Simulation summary

* Ba₂CrO₃F [P4/nmm, #129]: PBE+U lattice parameter a 4.034 Å, c 13.85 Å
* AuLi₂AsTe₄ [P4̄2m, #111], biaxially strained by -2.4% in the (110) plane: PBEsol lattice parameter a 6.197 Å, c 6.078 Å, crystal density 5.672 g/cm3, average nearest-neighbor distance ⟨dNN⟩ 2.654 Å, shortest Au–neighbor distance in the first coordination shell 2.669 Å, longest Au–X distance (X = first-shell neighbor) 2.689 Å
* Ca₂BiTaO₆ [I4/m, #87]: LDA lattice parameter a 5.706 Å, c 8.360 Å, crystal density 6.906 g/cm3, average nearest-neighbor distance ⟨dNN⟩ 2.094 Å
* HfSnO₂S₂ [Cmmm, #65], under 16 GPa pressure: PBEsol lattice parameter a 6.585 Å, b 8.366 Å, c 3.262 Å, crystal density 7.268 g/cm3, average nearest-neighbor distance ⟨dNN⟩ 2.159 Å
* BaSrCoNiO₅ [Pmmm, #47]: PBE lattice parameter a 3.773 Å, b 5.574 Å, c 5.590 Å, crystal density 5.968 g/cm3, average nearest-neighbor distance ⟨dNN⟩ 2.064 Å, shortest Ba–neighbor distance in the first coordination shell 2.768 Å
* SnWO₅ [Pm, #6], biaxially strained by -0.5% in the (001) plane: PBEsol lattice parameter a 3.776 Å, b 3.759 Å, c 6.729 Å, crystal density 6.707 g/cm3, average nearest-neighbor distance ⟨dNN⟩ 1.896 Å, shortest O–neighbor distance in the first coordination shell 1.798 Å
* LuCu₆Al₆ [Immm, #71]: PBE lattice parameter a 5.077 Å, b 8.575 Å, c 8.709 Å, crystal density 6.291 g/cm3, average nearest-neighbor distance ⟨dNN⟩ 2.595 Å, shortest Cu–neighbor distance in the first coordination shell 2.526 Å
* ZrPtS₂Se₂, sheet, uniaxial ε = +4.5% along the shortest lattice translation: r2SCAN lattice parameter a 3.841 Å, b 6.037 Å, average nearest-neighbor distance ⟨dNN⟩ 2.474 Å, z_max − z_min of the atomic positions 3.126 Å, shortest S–neighbor distance in the first coordination shell 2.421 Å, longest S–X distance (X = first-shell neighbor) 2.609 Å